Simulation summary

Task: estimate the r2SCAN+rVV10 result for the fcc Cu (110)/tetragonal CuBSe$_{2}$ (110) interface.
Answer: minimum distance across the interface d$_{min}$ 2.09 Å and interfacial dipole -0.128 eV

Q: What does r2SCAN+rVV10 with HSE06 band edges give for fcc Au (100) deposited on β-YSF (10$\bar{1}$0) (remark: this method failed a lab check: a barrier's change between two metals on one substrate)?
A: The n-type Schottky barrier height is 1.36 eV and the p-type Schottky barrier height is 2.18 eV.

Q: What does HSE06 with spin–orbit coupling give for the interface of Ga$_{0.125}$In$_{0.875}$As with In$_{0.8125}$Al$_{0.1875}$As$_{0.5625}$P$_{0.4375}$ grown on InAs(001)?
A: The CBO (In0.8125Al0.1875As0.5625P0.4375 relative to Ga0.125In0.875As) is 0.441 eV, the VBO (Ga0.125In0.875As relative to In0.8125Al0.1875As0.5625P0.4375) is 0.179 eV, the calculated band gap of Ga0.125In0.875As is 0.256 eV and the calculated band gap of In$_{0.8125}$Al$_{0.1875}$As$_{0.5625}$P$_{0.4375}$ is 0.877 eV.

Task: estimate the r2SCAN+rVV10 result for the fcc Al (100)/tetragonal CaHI (001) interface.
Answer: minimum distance across the interface d$_{min}$ 3.67 Å and interfacial dipole 0.260 eV

Q: What does r2SCAN+rVV10 give for the P-AuBr (001)/hexagonal Si$_{3}$N$_{4}$ (10$\bar{1}$0) interface?
A: The separation work is 0.375 J/m2, the minimum distance across the interface d$_{min}$ is 2.23 Å and the interfacial dipole is -1.00 eV.

Q: What does r2SCAN+rVV10 with HSE06 band edges give for cubic SrMg (110) deposited on ferroelectric orthorhombic ZrO$_{2}$ (110) (remark: this method failed a lab check: a barrier's change between two metals on one substrate)?
A: The n-type Schottky barrier height is 0.702 eV and the p-type Schottky barrier height is 4.80 eV.

Task: estimate the r2SCAN+rVV10 result for the interface between Cr (110) and Hf-ended SrHfO$_{3}$ (101) (orthorhombic perovskite structure).
Answer: interfacial distance 2.08 Å

Task: estimate the r2SCAN+rVV10 result for the interface between Ir (001) and LiCl (110) (rock salt structure).
Answer: interfacial distance 2.32 Å